When epsilon1-Cu3Ge (Pmmn) is calculated with MACE-MPA-0 (machine-learned potential) (remark: without LO-TO splitting), the highest-frequency Γ mode without LO–TO splitting is 211 cm-1.